Simulation summary

| crystal | case | theory | remark | result |
|---|---|---|---|---|
| breakup of surface-bound SiClF3 into surface-bound SiClF2 and F fragments on (021)-oriented, Si-terminated C49 TiSi2 (crystal axes chosen so that a < c < b) | - | RPBE//rev-vdW-DF2 | not checked against measurements | reaction energy for separately adsorbed reactants and products -0.10 eV |
| a-SiO2 slab with 4.1 surface OH per nm² | reaction O-H* + Ru(tmm)(CO)3 → O-Ru(CO)3(tmm·H)* (Ru(tmm)(CO)3 = tricarbonyl(trimethylenemethane)ruthenium) at a full inhibitor layer of CF3COOH (bound by CF3COOH + OH* → C2O2F3* + H2O; 3.4 per nm²), less one molecule per cell,, lateral cell area: 1.45 nm² | r2SCAN+rVV10 | not checked against measurements; one patch of a glass that a learned potential made; the slab has a lower form | reaction energy to the adsorbed products, relative to the separated reactants -0.27 eV |
| reaction Al(iPr-amd)(CH3)2* → Al(iPr-amd)(CH3)* + CH3* on Al-terminated θ-CuAl2(001) | iPr-amd: N,N'-diisopropylacetamidinate | rev-vdW-DF2 | this method puts whole depositions too far uphill | reaction energy for separately adsorbed reactants and products -0.33 eV |
| elementary step MoOI4* + * → MoI4* + O* on Mo3Si(110) with Si termination | - | rev-vdW-DF2 | this method puts whole depositions too far uphill | reaction energy for separately adsorbed reactants and products -0.40 eV |
| O2* dissociation to 2 O* on acac/Ir(111) at 3.1 acac/nm² | 1.61 nm² cell, acac: acetylacetonate | rev-vdW-DF2 | not checked against measurements; the layer rearranges into a lower form than its reference; an adsorbed state may be short-lived; the layer has a lower arrangement that the search missed; the search may have missed a lower arrangement of the layer | reaction energy for separately adsorbed reactants and products -2.22 eV |
| the reaction Al(CH3CH(CH3)O)I* → Al(CH3CH(CH3)O)* + I* on Al-terminated γ-TiAl(110) | - | optB88-vdW//rev-vdW-DF2 | this method puts whole depositions too far uphill | reaction energy for separately adsorbed reactants and products 0.74 eV |
| reaction Cu(iPr-amd)* + H* → Cu* + HiPr-amd* on Cu(111) | HiPr-amd: N,N'-diisopropylacetamidine, iPr-amd: N,N'-diisopropylacetamidinate | rev-vdW-DF2 | this method puts whole depositions too far uphill | reaction energy for separately adsorbed reactants and products -0.01 eV |
| amorphous SiOCN with 11% H (modelled as Si40O40N18C10H14) | reaction Si-O + HF → Si-F + H-O of one molecule with one Si-O bond, at one 1.63 Å bond picked as typical, with the attacked Si bonded to 2 O, 1 N and 1 C, and the leaving O to 2 Si at an angle of 126° to the bond | PBE0-D3(BJ) on r2SCAN+rVV10 geometries | the same calculation in r2SCAN+rVV10 missed its lab check on reaction energies; the glass is a bond-switching model; the attacked bond doesn't fully break | product-state energy with the free molecule plus empty glass as the zero of energy (negative = more stable) 0.58 eV |
| reaction Mo(Cp)* → Mo(cyclo[CCHCHCHCH])* + H* on Mo(111) | - | rev-vdW-DF2 | this method puts whole depositions too far uphill | reaction energy for separately adsorbed reactants and products 0.25 eV |
| CH3CH2CH* → CH3CH2C* + H* on the Sc/Si-terminated ScSi(010) surface (lattice constants c < a < b) | - | r2SCAN+rVV10//rev-vdW-DF2 | not checked against measurements; the program warned about an electronic state | reaction energy for separately adsorbed reactants and products -0.18 eV |
| hydroxylated (0001) face of hexagonal wurtzite ZnO with OH in bridging positions at 5.6 groups per nm² | reaction aniline → NHPh* + H* (by N-H scission), lateral cell area: 1.08 nm² | HSE06-D3(BJ)//r2SCAN+rVV10 | not checked against measurements; the polar slab has an unscreened field | reaction energy to the adsorbed products, relative to the separated reactants -1.37 eV |
| H-passivated Si(100)-(2×1), each dimer atom bonded to one H | reaction Si-H* + CoCp2 → Si-Co(C5H5)* + CpH (ligand exchange on a hydrogen-ended surface), 1.18 nm² slab cell | rev-vdW-DF2//r2SCAN+rVV10 | not checked against measurements; its electronic state is in doubt | energy of reaction between isolated reactants and isolated products 1.49 eV; desorption energy of the gaseous product 1.37 eV |
| RhCl(PF3)2(ad) + H(ad) → Rh(PF3)2(ad) + HCl(ad) on RhSi(011) (MnP prototype, Si termination, b < a < c) | - | r2SCAN+rVV10//rev-vdW-DF2 | this method puts whole depositions too far uphill | reaction energy for separately adsorbed reactants and products 0.88 eV |
| amorphous MoO3 with 4.1 OH per nm² (a model of molybdenum's native oxide) | reaction Ru(chd)(CO)3 → Ru(chd)(CO)2* + CO (Ru(chd)(CO)3 = tricarbonyl(1,3-cyclohexadiene)ruthenium), 1.46 nm² cell | HSE06-D3(BJ)//r2SCAN+rVV10 | not checked against measurements; its electronic state is in doubt; one patch of a glass that a learned potential made | ΔE, separated reactants → separated products 0.23 eV |
| the reaction CH2C(C)C(CH2)CH2* + O* → CH2C(C)C(CH)CH2* + OH* on Ru(10-15) | - | optB88-vdW//rev-vdW-DF2 | not checked against measurements | reaction energy for separately adsorbed reactants and products 0.22 eV |
| bare TiN(100) surface | reaction [C2H6N]* + Ru(chd)(CO)3 → [C2H6N]Ru(chd)(CO)2* + CO (Ru(chd)(CO)3 = tricarbonyl(1,3-cyclohexadiene)ruthenium) at a full inhibitor layer of bis(dimethylamino)dimethylsilane (bound by SiMe2(NMe2)2 → SiC4H12N* + C2H6N*; 1.1 per nm²), lateral cell area: 1.78 nm² | optB88-vdW//r2SCAN+rVV10 | not checked against measurements; its electronic state is in doubt | reaction energy to the adsorbed products, relative to the separated reactants 0.38 eV; ΔE, separated reactants → separated products 0.55 eV |
| the reaction CH2C(C)CH* → CH2CC* + CH* on Ru/Si-terminated CsCl-type RuSi(110) | - | optB88-vdW//rev-vdW-DF2 | not checked against measurements | reaction energy for separately adsorbed reactants and products 0.14 eV |
| decomposition of surface-bound N2O to surface-bound NO and nitrogen adatom on Co(0001) | - | r2SCAN+rVV10//rev-vdW-DF2 | not checked against measurements | reaction energy for separately adsorbed reactants and products -1.06 eV |
| Si(001)-(2×1):H | reaction Cl(g) + H* → HCl(g) (abstraction by a radical) at a surface Si atom, 2.36 nm² slab cell | HSE06-D3(BJ)//r2SCAN+rVV10 | not checked against measurements; the path is probably at a poor site | energy of reaction between isolated reactants and isolated products -1.11 eV; product-complex energy relative to the separated reactants (products adsorbed, not yet desorbed) -1.38 eV; desorption energy of the gaseous product 0.27 eV |
| amorphous Si3N4 surface with 4.3 NH2 nm⁻² and 4.3 NH nm⁻² | reaction N-H* + Mo(NMe2)4 → N-Mo(NMe2)3* + HNMe2 (Mo(NMe2)4 = tetrakis(dimethylamido)molybdenum), lateral cell area: 1.16 nm² | rev-vdW-DF2//r2SCAN+rVV10 | not checked against measurements; its edge-sharing tetrahedra may be unusually reactive; one patch of a glass that a learned potential made; the slab has a lower form | ΔE, separated reactants → separated products -0.31 eV |
| amorphous TiO2 with 4.1 OH per nm² | reaction HfCpCl3 → Hf(C5H5)Cl2* + Cl* (HfCpCl3 = trichloro(cyclopentadienyl)hafnium), 1.46 nm² cell | ωB97M-V//r2SCAN+rVV10 | not checked against measurements; one patch of a glass that a learned potential made; the product is barely a minimum | reaction energy to the adsorbed products, relative to the separated reactants -1.54 eV |
| hydrogenated a-SiCN containing 39 atom % H (Si36N22C28H54 supercell) | reaction Si-CH3 + H2S → Si-SH + CH4 of one molecule with one Si-CH3 bond, single representative site, bond length 1.85 Å, nearest neighbors 1 H, 2 N and 1 C for the attacked Si and 3 H and 1 Si for the leaving C, whose other bonds lie at 110°, 111° and 111° to the breaking bond | r2SCAN+rVV10 | this method missed its lab check on reaction energies; the glass is a bond-switching model | reaction energy ΔE (from the isolated molecule and bare glass, byproduct released as gas, negative if favorable) -0.85 eV |
| the reaction CH2OH* → CH2* + OH* on Al-terminated RuAl(100) | - | optB88-vdW//rev-vdW-DF2 | not checked against measurements | reaction energy for separately adsorbed reactants and products -0.92 eV |
| amorphous phase of Al2O3 | reaction Al-O + H2 → Al-H + H-O of one molecule with one Al-O bond, one typical bond, r = 1.78 Å, θ(Al–O–Al) = 129°/136° to it, nearest neighbors of attacked Al: 5 O, of leaving O: 3 Al | rev-vdW-DF2 on r2SCAN+rVV10 geometries | the same calculation in r2SCAN+rVV10 missed its lab check on reaction energies; a learned potential made the glass; other bonds change too; the search is unsure in glasses with a metal; the attacked bond doesn't fully break | product-state energy with the free molecule plus empty glass as the zero of energy (negative = more stable) 1.82 eV |
| C2H5* → CH3* + CH2* on Rh(111) | - | RPBE//rev-vdW-DF2 | not checked against measurements | reaction energy for separately adsorbed reactants and products 0.40 eV |
| reaction Ni(tmeda)Cl2* + H* → Ni(tmeda)Cl* + HCl* on Al/Ni-terminated NiAl(110) | tmeda: tetramethylethylenediamine | rev-vdW-DF2 | this method puts whole depositions too far uphill | reaction energy for separately adsorbed reactants and products 0.15 eV |
| amorphous phase of ZrSiO4 | reaction Si-O + H2O → Si-OH + H-O of one molecule with one Si-O bond, arithmetic mean across 3 typical bonds | r2SCAN on r2SCAN+rVV10 geometries | the same calculation in r2SCAN+rVV10 missed its lab check on reaction energies; a learned potential made the glass; the search is unsure in glasses with a metal; at some sites the attacked bond doesn't fully break | product-state energy with the free molecule plus empty glass as the zero of energy (negative = more stable) 0.43 eV |
| amorphous carbon-doped silicon oxide (SiCOH) with a methyl/Si molar ratio of one third (represented by Si30C10O55H30) | reaction Si-O + H2O → Si-OH + H-O of one molecule with one Si-O bond, arithmetic mean across 3 typical bonds | r2SCAN+rVV10 | this method missed its lab check on reaction energies; the glass is a bond-switching model | product-state energy with the free molecule plus empty glass as the zero of energy (negative = more stable) 0.24 eV |
| elementary step CH3C(CH3)O* + * → CH3CCH3* + O* on Al3Ti(110) with Al termination | - | rev-vdW-DF2 | not checked against measurements | reaction energy for separately adsorbed reactants and products -1.17 eV |
| fluorinated rutile SnO2(110) surface with 4.7 terminal and 4.7 bridging F atoms per nm² | etch step *SnF + HCl(g) → *SnF-Cl + H (on 1 F) (HCl splitting its H-Cl bond), lateral cell area of 1.29 nm² | RPBE//r2SCAN+rVV10 | not checked against measurements; other bonds change too; sensitive to the slab's thickness; the product isn't quite the equation's | energy change from the separated reactants to the product 0.99 eV |
| reaction Ni(dmap)2* → Ni(CH3N(CH3)CHCH(CH3)O)(dmap)* + H* on Si-terminated NiSi2(111) | dmap: 1-dimethylamino-2-propoxide | optB88-vdW//rev-vdW-DF2 | this method puts whole depositions too far uphill | reaction energy for separately adsorbed reactants and products -1.53 eV |
| the reaction SiCl2OH* → SiCl2* + OH* on Si-terminated hexagonal MoSi2(10-11) | - | rev-vdW-DF2 | not checked against measurements | reaction energy for separately adsorbed reactants and products -0.11 eV |